Computed values

half-Heusler LiInSn (F-43m), r2SCAN structure
functional: r2SCAN + SOC + Boltzmann transport with a constant mean free path
remark: the same calculation in r2SCAN missed its lab check; its Fermi surface is small, so slight doping could change this greatly
ordinary R$_{H}$ at 295 K (low-field limit, negative if electron-like): -159 ×10⁻¹⁰ m³/C

ScAu4 (I4/m), r2SCAN structure
functional: r2SCAN + SOC + Boltzmann transport with a constant mean free path
remark: the same calculation in r2SCAN missed its lab check; a component's sign depends on the scattering that is assumed
ordinary Hall coefficient R$_{0}$ at 295 K in a weak field parallel to a (negative for electron-like carriers): 4.17 ×10⁻¹⁰ m³/C
ordinary Hall coefficient R$_{0}$ in the low-field limit (T = 295 K, H ∥ c, negative for electrons): 0.589 ×10⁻¹⁰ m³/C
orientation-averaged normal Hall coefficient at 295 K (low field, negative for n-type conduction): 2.98 ×10⁻¹⁰ m³/C